First-principles data

LDA run on anatase-type ZrO2 [I41/amd] finished: calculated band gap = 3.85 eV; vs measured: ZrO2 (phase not stated): band gap = 5.8 eV
r2SCAN+rVV10+SOC run on CdAt₂ [R3̄m] (remark: doubtful: it includes the strain energy of another functional's geometry) finished: formation energy = -0.42 eV per atom
PBEsol run on quaternary Heusler CoFeCrGe [F4̄3m] (remark: without LO-TO splitting) finished: highest zone-center phonon = 260 cm⁻¹
MS2 run on ordered Sn₁.₅Si₁.₅N₄ [C2] (remark: doubtful) finished: hole mass (harmonic mean over directions) = 1.524 m_e